Simulation summary

DFT-r2SCAN predicts that rocksalt ScO has an elastic tensor component C11 of 418 GPa, an elastic tensor component C12 of 80.6 GPa and an elastic tensor component C44 of 81.3 GPa. DFT-r2SCAN gives SrRh6GeAs3 in P-6m2 a G-modulus of 71.8 GPa, a Young modulus of 190 GPa, a Poisson's ratio of 0.32, a mass density of 9.59 g/cc, an inverse volume compressibility of 180 GPa and a universal anisotropy factor AU of 0.10. DFT-r2SCAN predicts that hexagonal Ni3Ce7 in P63mc, hexagonal has a spectral extent of optical hyperbolicity of 0.00 eV and an interband ε2 averaged over 800–2500 nm of 64. DFT-r2SCAN predicts that cubic NbSr6O8 in Fm-3m, cubic has a G-modulus of 57.1 GPa, a Young modulus of 142 GPa, a Poisson's ratio of 0.25, a mass density of 4.81 g/cc, an inverse volume compressibility of 94.1 GPa and a universal anisotropy factor AU of 0.05.